DFT results

Task: estimate the DFT (LDA) result for Rh substituting for Nb in NbO (Pm-3m) (16.7% Rh).
Answer: average DOS within approximately ±0.4 eV of the Fermi level 0.399 states/eV per atom

Task: estimate the DFT (r2SCAN) result for a neutral B interstitial in TaWRu6 (P4/mmm) (32-atom cell).
Answer: average DOS within approximately ±0.4 eV of the Fermi level 0.861 states/eV per atom

Task: estimate the SOGGA result for the Mg-Zr-Ru compound MgZr₃Ru₄ (C2/m).
Answer: average DOS within approximately ±0.4 eV of the Fermi level 0.560 states/eV per atom

Q: What does hybrid DFT (HSE06) give for Al_Zn⁰ (next to 3 Al and 6 Mg) in Mg-Zn-Al compound MgZnAl (P31m) (supercell of 27 atoms)?
A: The average DOS within approximately ±0.4 eV of the Fermi level is 0.259 states/eV per atom.

Task: estimate the hybrid DFT (HSE06) result for the La-Pd-In compound LaPd₈In₂ (P-1).
Answer: average DOS within approximately ±0.4 eV of the Fermi level 0.299 states/eV per atom

Q: What does r2SCAN+D3(BJ) give for Ag_Nb (site 3 of 3) in 4Ha-niobium diselenide (1 in every 12 substituted)?
A: The average DOS within approximately ±0.4 eV of the Fermi level is 0.704 states/eV per atom.

Task: estimate the hybrid DFT (HSE06) result for Co substituting for Ta in TaSi2 (P3212) (1 in 9).
Answer: average DOS within approximately ±0.4 eV of the Fermi level 0.236 states/eV per atom

Q: What does vdW-DF-C09 give for the Ca-La-Co-Bi compound CaLa₂CoBi (P2/m)?
A: The average DOS within approximately ±0.4 eV of the Fermi level is 0.614 states/eV per atom.